First-principles data

scotlandite (lead sulfite), under +3.6% shear between [010] and [100] / r2SCAN / conduction-band effective mass: 0.71 mₑ
InGaSTe [R3m] / LDA / conduction-band effective mass: 0.12 mₑ
BeZnTe$_2$ [Pm], Pm chemical order, 58% hetero-pairs / AM05 / conduction-band effective mass: 0.39 mₑ
C16F8I2 [P21/c], at 6 GPa / PBEsol+D3 / conduction-band effective mass: 2.18 mₑ
CdMg7S6Se2 [P3m1] / PBEsol / conduction-band effective mass: 0.24 mₑ
rhombohedral LaGaO3 [R-3c], +1.8% shear strain between [0001] and [1-100] / OFR2 / conduction-band effective mass: 0.48 mₑ
GaBr2 [C2/m] / LDA (VWN) / conduction-band effective mass: 0.35 mₑ
C$_{18}$H$_8$N$_4$O$_2$ [C2/m], +2% [100] uniaxial strain, lateral dimensions fixed / r2SCAN+D3(BJ) (remark: doubtful) / conduction-band effective mass: 1.47 mₑ
SrCaO$_2$ [R$\bar{3}$m], -1% (0001) biaxial strain / r2SCAN / conduction-band effective mass: 0.53 mₑ
osmium tetroxide [I$\bar{4}$2m], pressure: 2 GPa / MVS / conduction-band effective mass: 1.82 mₑ
Al2Te2S3 [C2/m], on the lattice of Ga2Te2S3 / rev-vdW-DF2 (remark: doubtful: two programs disagree under rev-vdW-DF2) / conduction-band effective mass: 0.56 mₑ
CaS$_2$C$_2$O$_6$Br$_6$ [R$\bar{3}$] / r2SCAN+D3(BJ) / conduction-band effective mass: 1.12 mₑ
chalcopyrite magnesium silicon nitride [I$\bar{4}$2d], -1.2% (001) biaxial strain / PBEsol / conduction-band effective mass: 0.41 mₑ
SrCF [C2/m], -1.5% (001) biaxial strain / HSE06 / conduction-band effective mass: 0.84 mₑ
Na$_4$Li$_4$HfSnO$_8$ [P$\bar{1}$] / r2SCAN / conduction-band effective mass: 0.48 mₑ
C$_2$N$_2$O [Pbca] / N12 / conduction-band effective mass: 0.93 mₑ